{"compound": "monoclinic ZnSi2O5", "space_group": "P21", "method": "r²SCAN+rVV10", "density [g/cm³]": 3.24, "energy above competing phases [meV/atom]": 20, "cohesive energy [eV/atom]": 5.90}
{"compound": "trigonal La2Ca3N4", "space_group": "P-3m1", "method": "r2SCAN", "volume [Å³/atom]": 18.6}
{"compound": "orthorhombic Co2LaAs3", "space_group": "Pmmn", "method": "r²SCAN+rVV10", "calculated band gap [eV]": 0.00}
{"compound": "trigonal MnHoPS", "space_group": "P3m1", "method": "r²SCAN+rVV10", "density [g/cm³]": 5.45, "energy above competing phases [meV/atom]": 67}